ordered Sn0.5Ge0.5O2 (space group Cmmm, No. 65), (010) face, 13.3 Å thick; MACE-MPA-0 (machine-learned potential); E_surf 1.02 J m-2
O4TiW (space group Imm2, No. 44), (100) face, 4.0 Å thick; GGA-PBE; E_surf 0.39 J m-2
Ag2BaSe4Sn (space group I222, No. 23), (010) face, 7.7 Å thick; GGA-PBE; E_surf 0.14 J m-2
4H hexagonal Ag, (0001) face, 7.1 Å thick; PBE+rVV10L; E_surf 1.00 J m-2 [observed: Ag (Fm-3m): mean surface energy = 1.14 J/m² (crystal-vapour)]
As2BaCa2 (space group Cmc2_1, No. 36), (100) face, 9.3 Å thick; GGA-PBEsol; E_surf 0.68 J m-2
ordered Sc0.8In0.2N (space group C2/m, No. 12), (100) face, 4.6 Å thick; PET-MAD-S 1.6 (machine-learned potential); E_surf 3.57 J m-2
AsFeLi (space group P4/nmm, No. 129), (100) face, 3.7 Å thick; LDA (remark: doubtful: it includes the strain energy of another functional's geometry); E_surf 1.59 J m-2
Ba-122 (As2BaFe2), (101) face, 11.4 Å thick; PET-OMat-S (machine-learned potential); E_surf 0.82 J m-2
rocksalt CdO, (110) face, 5.0 Å thick; r2SCAN+rVV10 (remark: doubtful: it includes the strain energy of another functional's geometry); E_surf 1.76 J m-2 [observed: CdO (Fm-3m): mean surface energy = 0.5 J/m² (rough surface enthalpy from heat of dissolution of powder, heat of solution calorimetry)]
AuCuSn8 (space group C222, No. 21), (100) face, 12.9 Å thick; r²SCAN (remark: doubtful: it includes the strain energy of another functional's geometry); E_surf 0.51 J m-2
PbSn4Te5 (space group I4/mmm, No. 139), (110) face, 12.9 Å thick; GGA-PBEsol (remark: doubtful: it includes the strain energy of another functional's geometry); E_surf 0.18 J m-2
Cu5Zn2 (space group R-3m, No. 166), (11-20) face, 5.3 Å thick; r²SCAN (remark: doubtful: it includes the strain energy of another functional's geometry); E_surf 1.54 J m-2
anti-NiAs-type NNb, (10-10) face, 10.3 Å thick; MACE-MPA-0 (machine-learned potential); E_surf 1.73 J m-2
LiInSe2 (space group Pna21), (010) surface, 8.6 Å film; PBEsol+D3 (remark: doubtful: it includes the strain energy of another functional's geometry); E_surf 0.53 J m-2
Ga2AlSb3 (space group Imm2), (010) surface, 19.5 Å film; RPBE (remark: doubtful: it includes the strain energy of another functional's geometry); E_surf 0.35 J m-2
chalcopyrite AgInSe2 (space group I-42d), (110) surface, 8.6 Å film; LAK (remark: doubtful: it includes the strain energy of another functional's geometry); E_surf 0.38 J m-2
P2TaV (space group Imm2, No. 44), (100) face, 4.9 Å thick; vdW-DF (remark: doubtful: it includes the strain energy of another functional's geometry); E_surf 2.59 J m-2
Fe2Mn (space group P-3m1, No. 164), (0001) face, 9.5 Å thick; GGA-PBE (remark: doubtful: it includes the strain energy of another functional's geometry); E_surf 2.91 J m-2
alpha-W, (111) face, 3.6 Å thick; LDA (remark: doubtful: it includes the strain energy of another functional's geometry); E_surf 3.94 J m-2 [observed: W (Im-3m): mean surface energy = 2.9 J/m² (crystal-vapor)]
rock-salt ScSb (space group Fm-3m), (001) surface, 14.7 Å film; GGA-PBE; E_surf 0.53 J m-2
CN2TiW2 (space group P-6m2, No. 187), (11-20) face, 5.7 Å thick; GGA-PBEsol; E_surf 3.59 J m-2
ordered Sc0.8Al0.2N (space group Immm, No. 71), (010) face, 8.9 Å thick; GGA-PBEsol; E_surf 1.26 J m-2
LiNbO3 (space group C2/c, No. 15), (001) face, 4.9 Å thick; MACE-MPA-0+D3(BJ) (machine-learned potential); E_surf 1.57 J m-2
AlTa (space group R-3m, No. 166), (11-20) face, 8.8 Å thick; GGA-PBE; E_surf 1.91 J m-2
rutile TiO2 (space group P42/mnm), (110) surface, 6.5 Å film; LDA (remark: doubtful: it includes the strain energy of another functional's geometry); E_surf 0.66 J m-2 [observed: TiO2 (rutile, P42/mnm): mean surface energy = 2.2 J/m² (anhydrous surface)]
TaNbC2 (space group R-3m), (11-20) surface, 7.9 Å film; GGA-PBEsol; E_surf 3.58 J m-2
Fe2Si (space group I4/mmm, No. 139), (001) face, 4.4 Å thick; GGA-PBEsol; E_surf 3.14 J m-2
OPTa (space group P2_1/c, No. 14), (010) face, 11.4 Å thick; GGA-PBE; E_surf 1.08 J m-2
PdPtSe4 (space group P2_1/c, No. 14), (010) face, 8.9 Å thick; GGA-PBE (remark: doubtful: it includes the strain energy of another functional's geometry); E_surf 0.55 J m-2
Ge5SSe2Te2 (space group R3m, No. 160), (11-20) face, 4.0 Å thick; SevenNet-0 (machine-learned potential); E_surf 0.13 J m-2
B2 AlIr (space group Pm-3m, No. 221), (110) face, 14.8 Å thick; PET-OMAD-S (machine-learned potential); E_surf 2.05 J m-2
rutile-type H2Mg, (001) face, 18.0 Å thick; r²SCAN; E_surf 0.81 J m-2